Task: estimate the DFT-PBEsol result for monoclinic AgAs2 (P21/c, no. 14) (remark: without LO-TO splitting).
Answer: highest zone-center phonon frequency 264 cm-1

Task: estimate the MACE-MPA-0 (machine-learned potential) result for monoclinic Ta5Co (C2/m, no. 12) (remark: without LO-TO splitting).
Answer: highest zone-center phonon frequency 150 cm-1

Q: What does MACE-MPA-0 (machine-learned potential) give for tetragonal Nb5S2 (I4/mmm, no. 139) (remark: without LO-TO splitting)?
A: The highest zone-center phonon frequency is 232 cm-1.

Task: estimate the DFT-PBEsol result for MoNiP (Pnma) (remark: without LO-TO splitting).
Answer: highest zone-center phonon frequency 407 cm-1

Q: What does MACE-MPA-0 (machine-learned potential) give for monoclinic Hf5CN4 (C2/m, no. 12) (remark: without LO-TO splitting)?
A: The highest zone-center phonon frequency is 530 cm-1.

Task: estimate the DFT-PBEsol result for SrScCuTe3 (Cmcm) (remark: without LO-TO splitting).
Answer: highest zone-center phonon frequency 221 cm-1

Q: What does DFT-PBEsol give for monoclinic HgZn3Te4 (Cm, no. 8) (remark: without LO-TO splitting)?
A: The highest zone-center phonon frequency is 186 cm-1.

Task: estimate the PET-OMat-S (machine-learned potential) result for monoclinic Ba4Sr2Ca3 (C2/m, no. 12) (remark: without LO-TO splitting).
Answer: highest zone-center phonon frequency 121 cm-1

Task: estimate the SevenNet-0 (machine-learned potential) result for rhombohedral Tl2MnSnCl6 (R-3, no. 148) (remark: not the ground state; without LO-TO splitting).
Answer: highest zone-center phonon frequency 259 cm-1

Task: estimate the PET-OMat-S (machine-learned potential) result for hexagonal LaPdGa (P-62m, no. 189) (remark: without LO-TO splitting).
Answer: highest zone-center phonon frequency 168 cm-1

Q: What does PET-OMAD-S (machine-learned potential) give for cubic Na3NbSe4 (I-43m, no. 217) (remark: without LO-TO splitting)?
A: The highest zone-center phonon frequency is 296 cm-1.

Task: estimate the DFT-PBEsol result for tetragonal NbRu3Co2Al4 (P4mm, no. 99) (remark: without LO-TO splitting).
Answer: highest zone-center phonon frequency 398 cm-1

Q: What does DFT-PBEsol give for tetragonal Hf5NbFe4 (P4/mmm, no. 123) (remark: without LO-TO splitting)?
A: The highest zone-center phonon frequency is 243 cm-1.

Task: estimate the DFT-PBEsol result for orthorhombic Zr2ZnAl (Amm2, no. 38) (remark: without LO-TO splitting).
Answer: highest zone-center phonon frequency 345 cm-1

Task: estimate the PET-OMat-S (machine-learned potential) result for Mg3Y2Co2 (Cmmm) (remark: without LO-TO splitting).
Answer: highest zone-center phonon frequency 246 cm-1

Q: What does PET-OMAD-S (machine-learned potential) give for orthorhombic InAl4As3Sb2 (Imm2, no. 44) (remark: without LO-TO splitting)?
A: The highest zone-center phonon frequency is 350 cm-1.